When an isolated sheet of tetragonal tin(II) oxide (2-layer slab) is calculated with vdW-DF-C09, the conduction band minimum below the vacuum level is 3.45 eV. In the lab, SnO (P4/nmm) shows an electron affinity of 3.8 eV (printed film about 4 nm thick, UPS). We ran DFT (PBE) on hexagonal ordered NiS0.5Se0.5 in No. 187 and found that its elastic modulus C13 is 95.37 GPa, its elastic modulus C33 is 180.8 GPa, its elastic modulus C44 is 3.37 GPa and its Poisson's ratio (Voigt–Reuss–Hill average) is 0.452. We ran r2SCAN meta-GGA on O substituting for N in Mn4N in Pm-3m (25% O) and found that its density of states within about 0.4 eV of the Fermi energy is 0.704 states/eV per atom, its spin polarisation in the vicinity of the Fermi level is -58.84 %, its net spin magnetic moment per cell is 56.44 μB and its highest spin moment of any atom is 3.905 μB. We ran r2SCAN meta-GGA on Sb substituting for S (site 2 of 3) in TaWS3Se in P3m1 (1 in 12) (remark: doubtful) and found that its density of states within about 0.4 eV of the Fermi energy is 0.431 states/eV per atom. We ran SevenNet-l3i5 (machine-learned potential) on rhombohedral ordered AlP0.8As0.2 in No. 160 and found that its E_form is -0.61 eV atom⁻¹. When a sheet of Ga4Se3S in Cm (4 layers) is calculated with r2SCAN+D3(BJ) (remark: doubtful), the CBM effective mass is 0.35 mₑ. We ran SevenNet-l3i5 (machine-learned potential) on triclinic SbI3Cl3F5 in No. 1 (remark: doubtful: it includes the strain energy of another functional's geometry) and found that its energy of mixing ΔE_mix (reference states: SbI3Cl8 and SbI3F8, both in space group P-1) is 43.71 meV/atom. We ran DFT-LDA on cubic MgCuIn4S8 in No. 216 and found that its energy of mixing ΔE_mix (reference states: CuIn2S4 and MgIn2S4, both in space group I41/amd) is 12.20 meV/atom. When trigonal Pt2CuAl6 in No. 164 is calculated with r2SCAN meta-GGA, the cell length a is 4.110 Å and the c-axis length is 10.27 Å. When an isolated sheet of ZrSnSe2S2 is calculated with r2SCAN meta-GGA (remark: doubtful: it includes the strain energy of another functional's geometry), the E_mix (reference: ZrSnSe4 and ZrSnS4 sheets of the same type) is 25.37 meV/atom. We ran HSE03 on monoclinic Sc2TiSiO7 (010) in No. 8 (4.3 Å thick film) and found that its calculated E_gap is 4.63 eV. We ran PET-OMat-S (machine-learned potential) on tetragonal ordered In0.75Ga0.25Se in No. 97 and found that its energy of mixing ΔE_mix (reference states: InSe and GaSe, both in space group I4/mcm) is 34.85 meV/atom. We ran HSE06 hybrid DFT on Si substituting for N (site 2 of 4) in ScAl3N4 in Pm (6.25% Si) and found that its calculated largest spacing between adjacent energy levels near the Fermi level is 1.701 eV, its calculated ε(lowest unoccupied) − ε(highest occupied) is 1.072 eV, its net spin magnetic moment per cell is 1 μB and its highest spin moment of any atom is 0.217 μB. When a (11-20)-oriented surface of trigonal zinc silicon nitride (ZnSiN2) in No. 156 (6.1 Å thick film) is calculated with DFT (PBE), the conduction band minimum below the vacuum level is 4.11 eV. When rhombohedral Rb2O6IBr in No. 160 is calculated with DFT (PBEsol), the elastic modulus C33 is 29.18 GPa, the elastic modulus C44 is 15.17 GPa, the highest Γ-point phonon frequency of the simulation cell is 777.4 1/cm, the energy of mixing ΔE_mix (reference states: RbO3Br and RbO3I, both in space group R3m) is 11.95 meV/atom, the Poisson's ratio (Voigt–Reuss–Hill average) is 0.223 and the longitudinal acoustic velocity (polycrystalline average) is 3.061 km s⁻¹. We ran rev-vdW-DF2 on a neutral Zr vacancy (site 1 of 2) in monoclinic ordered Hf0.2Zr0.8N in No. 12 (periodic cell with 30 atoms) and found that its density of states within about 0.4 eV of the Fermi energy is 0.253 states/eV per atom. When CoNiIn2 in P4/mmm is calculated with DFT (PBEsol) (remark: doubtful: it includes the strain energy of another functional's geometry), the E_form is 0.05 eV atom⁻¹. When monoclinic ordered Si0.625Ge0.375 in No. 8 is calculated with MS2 (remark: doubtful: it includes the strain energy of another functional's geometry), the mixing energy relative to Si and Ge in the C2/m structure is 29.24 meV/atom. We ran DFT (PBE) on an Al atom occupying an In lattice site (site 1 of 3) in monoclinic ordered Sc0.625In0.375N in No. 8 (substituted fraction x = 1/6) and found that its cell length a is 14.04 Å, its unit cell dimension b is 3.234 Å, its c-axis length is 10.66 Å, its average nearest-neighbor distance at the 6-coordinate dopant site is 2.177 Å and its ΔV/V (per-atom volumes) is -2.236 %. We ran DFT (PBEsol) on monoclinic TaW2Mo (001) in No. 15 (6.8 Å thick film) and found that its density of states within about 0.2 eV of the Fermi energy is 0.967 states/eV per atom. We ran SevenNet-l3i5+D3(BJ) (machine-learned potential) on monoclinic ordered Hf0.5Zr0.5O2 (100) in No. 4 (15.1 Å thick film) and found that its specific surface energy is 1.87 J/m². When monoclinic NbVO5 (010) in No. 8 (9.2 Å thick film) is calculated with r2SCAN+rVV10, the specific surface energy is 0.84 J/m². When NiAs-type chromium monoantimonide (11-20) (4.0 Å thick film) is calculated with revPBE, the magnetization M is 1.50 Bohr magnetons per atom. When an isolated sheet of monoclinic SnBeS2 in No. 8 (1L nanosheet) is calculated with PBE+D3 (remark: doubtful), the valence band maximum below the vacuum level is 5.77 eV.